crystal; symmetry; case; method; remark; result
LaFCl2; R3m; at 4 GPa; vdW-DF; -; calculated minimum vertical band gap 3.982 eV
MgGa2Te4; I422; at 4 GPa; r²SCAN+D3(BJ); -; N(E) within ~0.2 eV of EF 0.050 states/eV per atom
tetragonal Cu2ScLuO2Se2; P4mm; -3% uniaxial strain parallel to [110]; DFT (r2SCAN); -; mean strain normal to the load axis 0.948 %
orthorhombic Pd4LaSi; Cmmm; -; DFT (r2SCAN); -; N(E) within ~0.2 eV of EF 0.426 states/eV per atom
cubic BiBaO3; Pm-3m; at p = 6 GPa; DFT (r2SCAN); doubtful: the cells may differ in a second way, such as a distortion that only some of them made, so their differences needn't come from the stated change; N(E) within ~0.4 eV of EF 0.131 states/eV per atom
tetragonal Hf3Te2; I4/mmm; +1.2% biaxial strain parallel to (001); r²SCAN+D3(BJ); -; calculated band gap Eg 0.00 eV
tetragonal BiGaIn6; P4/mmm; +3% biaxial strain parallel to (100); BLYP; -; calculated band gap Eg 0.00 eV
orthorhombic Co4V3Si; Pmmm; -; DFT (r2SCAN); -; "N(E) within ~0.2 eV of EF 0.572 states/eV per atom; spin polarization near the Fermi level 88.20 %; max. atomic spin moment ms 1.478 Bohr magnetons"
triclinic Sr2Te3; P-1; -; r²SCAN+D3(BJ); -; formation enthalpy -1.53 eV/atom
trigonal Ge4SiC; P3m1; at p = 10 GPa; DFT (r2SCAN); -; volume 16.8 Å³ per atom
rhombohedral ZnCuNiSr; R3m; -; WC; -; "N(E) within ~0.2 eV of EF 0.483 states/eV per atom; average vF 5.038 10⁵ m/s"
hexagonal BaKAs; P-62m; -; DFT (r2SCAN); -; formation enthalpy -0.94 eV/atom